Simulation summary

formation of [Mn(H2PO4)(H2O)5]²⁺ from [Mn(H2O)6]³⁺ and H2PO4⁻ in aqueous solution with release of H2O, ligand, in any protonation state: phosphate | r2SCAN-D4/SMD//B3LYP-D4 with no outer waters (remark: the same calculation in ωB97M-V/SMD missed its lab check; the method's mean absolute error on like measurements is 10.1 log units) | log₁₀ K_bind (25 °C): 16.7
β-Si3N4(0001) (6.0 NH2/nm², 6.0 NH/nm²), N atom (in a molecule with no bond to the surface; bonded to 2 C and Zr; accepting an H bond from N; one of 3 alike) of intact adsorbed ZrCp(NMe2)3, adsorption density 0.67 nm⁻² | PBEsol ΔSCF on r2SCAN+rVV10 geometries (remark: its lab check passed, but had no case like this) | N 1s core ionization energy (relative to the vacuum level of the surface with no adsorbate, calibrated using one experimental peak): 402.40 eV | binding energy offset of the nitrogen 1s photoemission peak from the substrate's own peak: 1.85 eV
a rearranged form of fluorinated rutile TiO2(110), with terminal F and bridging F, after replacing 5.2 O per nm² by 2 F each, 1.15 nm² cell | r2SCAN+rVV10 (remark: a rebuilt layer, which a real surface needn't reach; sensitive to the slab's thickness) | change in vacuum level on surface modification, aligned to the potential in the slab interior: 0.35 eV
bare Ru(0001) surface, ordered monolayer of the thiol C6H5F9S (R-SH → RS* + ½ H2, R = 1H,1H,2H,2H-perfluorohexyl), packing density 2.27 molecules/nm², 1 per supercell | optB88-vdW on rev-vdW-DF2 geometries (remark: not checked against measurements) | SAM formation energy per molecule vs the unfunctionalized surface and gas-phase precursor (negative if exothermic): -2.68 eV
chlorinated m-HfO2(-111) slab with Cl densities of 2.3 nm⁻² (terminal) and 6.9 nm⁻² (bridging), C atom (bonded to 3 H and O) of intact adsorbed MeOH, adsorption density 0.76 nm⁻² | HSE06 ΔSCF on r2SCAN+rVV10 geometries (remark: its lab check passed, but had no case like this) | C 1s core ionization energy (relative to the vacuum level of the surface with no adsorbate, calibrated using one experimental peak): 292.37 eV
amorphous Ga-Zn-O with Ga:Zn = 5:1, Ga atom (bonded to 4 O; to 5 O without the defect; 3.76 Å from the defect) at an O vacancy holding two H (charge 0; as two H on metals; the missing O was bonded to 3 Ga; nearest metals Ga at 1.7 Å, Ga at 1.9 Å, Ga at 2.0 Å, Ga at 3.2 Å and Zn at 3.2 Å) | DFT (r2SCAN) (remark: such values missed their lab check; a learned potential made the glass; includes a lasting rearrangement of the glass) | C_Q(⁷¹Ga): 13.1 MHz | electric-field-gradient (EFG) asymmetry η: 0.74
InGaZnO4 in P2/m, Sn on Ga's site next to Zn on Ga's site, Ga and Zn ordered in rows, charge +1, spin 1/2, about C1 symmetry, nucleus: Zn with 4 O at 1.93 to 1.97 Å, 2.54 Å from the atom with the most spin | hybrid DFT (HSE06) (remark: the isotropic part lacks core polarization) | ⁶⁷Zn A-tensor principal value closest to zero: -12.8 MHz | ⁶⁷Zn principal hyperfine coupling constant (intermediate in magnitude): -18.6 MHz | zinc-67 hyperfine interaction along the principal axis of strongest coupling: -19.9 MHz
a free-standing (100) film of 6 cation layers cut from polar orthorhombic (Pca21) HfO2, polar axis c, 1×2 cell, bare, doped with 1 Ti for Hf per 51 Å² cell, dopants in the middle layers | r2SCAN+rVV10 (remark: not checked against measurements; the doped film is only metastable) | mean Δ bond vector, doped vs undoped, cation layer 1 from the surface, symmetrized over both faces: 0.04 Å | mean Δ bond vector, doped vs undoped, cation layer 2 from the surface, symmetrized over both faces: 0.08 Å | mean Δ bond vector, doped vs undoped, cation layer 3 from the surface, symmetrized over both faces: 0.11 Å